Computed values

## Mo<sub>6</sub>NiS<sub>8</sub> [R-3, No. 148], external pressure of 4 GPa
DFT-PBEsol results
lattice parameter a: 9.079 Å
cell parameter along the c axis: 10.28 Å
D<sub>calc</sub>: 6.048 g/cc
average nearest-neighbor distance: 2.333 Å
smallest first-neighbour distance of sulfur: 2.134 Å
distance from sulfur to the furthest atom in its first coordination sphere: 2.473 Å

## HfTa<sub>2</sub>C<sub>3</sub> [I4/mmm, No. 139]
DFT-PBE results
lattice parameter a: 3.205 Å
cell parameter along the c axis: 13.56 Å
D<sub>calc</sub>: 13.74 g/cc
average nearest-neighbor distance: 2.244 Å

## LiAu<sub>2</sub> [P-3m1, No. 164]
DFT-PBEsol results
lattice parameter a: 2.824 Å
cell parameter along the c axis: 6.838 Å
D<sub>calc</sub>: 14.10 g/cc
average nearest-neighbor distance: 2.685 Å
smallest first-neighbour distance of lithium: 2.685 Å
distance from lithium to the furthest atom in its first coordination sphere: 2.824 Å

## LiHfZr<sub>2</sub> [Pmm2, No. 25], uniaxially strained by -1.5% along [001]
DFT-PBEsol results
lattice parameter a: 3.036 Å
b: 5.064 Å
cell parameter along the c axis: 5.417 Å
D<sub>calc</sub>: 7.336 g/cc
average nearest-neighbor distance: 3.035 Å
smallest first-neighbour distance of lithium: 3.034 Å

## GaBP2 [R3m]
DFT-PBEsol results
lattice parameter a: 3.509 Å
cell parameter along the c axis: 17.58 Å
D<sub>calc</sub>: 3.786 g/cc
average nearest-neighbor distance: 2.068 Å
smallest first-neighbour distance of boron: 1.956 Å
distance from boron to the furthest atom in its first coordination sphere: 2.113 Å

## GeSi<sub>3</sub>O<sub>8</sub> [P3m1, No. 156]
DFT (LDA) results
lattice parameter a: 5.314 Å
cell parameter along the c axis: 8.698 Å
D<sub>calc</sub>: 2.224 g/cc
average nearest-neighbor distance: 1.610 Å

## Fe4Pt3Pd [Cmmm], -0.5% biaxial strain in the (010) plane
DFT-PBE results
lattice parameter a: 5.419 Å
b: 10.92 Å
cell parameter along the c axis: 3.747 Å
D<sub>calc</sub>: 13.71 g/cc
average nearest-neighbor distance: 2.683 Å
smallest first-neighbour distance of palladium: 2.689 Å

## LiHTa2O6 [R3]
DFT-PBE results
lattice parameter a: 5.126 Å
cell parameter along the c axis: 15.25 Å
D<sub>calc</sub>: 6.689 g/cc
average nearest-neighbor distance: 1.811 Å